Crystal & Symmetry & Case & Theory & Calculated band gap [eV] & measured \\
\hline
SiGe$_3$ & Cmcm, #63 & - & DFT-HSE06 & 0.93 & - \\
orthorhombic tridymite (SiO$_2$) & C222$_1$, #20 & -1% biaxial strain parallel to (001) & DD-RSH-CAM & 11.00 & unstrained SiO2 (amorphous): band gap = 8.9 eV (approximate) \\
Cd$_6$S$_2$Te$_3$Se & Cm, #8 & - & EV93 & 0.79 & - \\
LuTlS$_2$ & R-3m, #166 & lattice parameters set to LuTlSe$_2$ values & PBE0@PBE & 2.49 & - \\